{"compound": "InGaZnO4 (amorphous, low density, 5.53 g/cm³)", "system": "O atom (bonded to 2 Ga and 1 Zn; 3.00 Å from the defect) at an O vacancy (charge +2; the missing O was bonded to 2 Ga and 3 Zn; nearest metals Zn at 2.1 Å, Ga at 2.2 Å, Zn at 2.4 Å, Zn at 2.4 Å and Ga at 2.8 Å)", "method": "HSE06 on r²SCAN geometries", "remark": "such values missed their lab check; a learned potential made the glass; includes a lasting rearrangement of the glass", "nuclear quadrupole coupling constant C_Q of ¹⁷O [MHz]": 4.94}